With r²SCAN, we obtain for Al₃RuLa₁₀ in P6₃/mmc an electron count per formula unit in the interstitial region of 0.22.
Calculations on Ir₃BaSi₇ in R3̄c with r²SCAN yield an EFG Vzz (Ir) of 6.53 ×10²¹ V/m² and a quadrupole asymmetry parameter for iridium of 0.66.
Calculations on CaIrPtSi2 in I-4m2 with r²SCAN yield an EFG Vzz (Ir) of -11.5 ×10²¹ V/m² and a quadrupole asymmetry parameter for iridium of 0.00.
With HSE06 with a spin-orbit shift, we obtain for SnSe2 on PbI2 a calculated band gap Eg of PbI₂ of 2.450 eV and a calculated band gap Eg of SnSe₂ of 1.452 eV.
Calculations on an orthorhombic Sb₂Se₃(101)/cubic Cu₃NbS₄(110) junction with r2SCAN+rVV10 yield an ideal work of separation (W_sep) of 0.27 J m-2 and an interface dipole potential of -1.93 eV.
Calculations on W on the Bi site in Aurivillius-phase W₂Bi₂O₉ in Pbcn (in the growth environment that most promotes this defect) with r2SCAN with HSE06 band edges (remark: further charges may be stable) yield a formation energy E_f of the defect with charge +3 for a Fermi level at the top of the valence band of -5.81 eV and a formation energy E_f of the defect with charge +2 for a Fermi level at the top of the valence band of -3.13 eV.
Calculations on a Mg substitutional on Sc in Sc₂Sr₃O₆ in I4/mmm (in the growth environment that most promotes this defect) with r2SCAN with HSE06 band edges yield a defect formation energy at mid-gap of -0.23 eV.
With r2SCAN+rVV10, we obtain for BiPtBa in P6̄m2 an EFG Vzz (Pt) of 20.6 ×10²¹ V/m² and a quadrupole asymmetry parameter for platinum of 0.00.